Calculated properties

Ga₈Cu₂La(1 0 1) surface [I4/mmm]
functional: DFT-r2SCAN
work function: 3.75 eV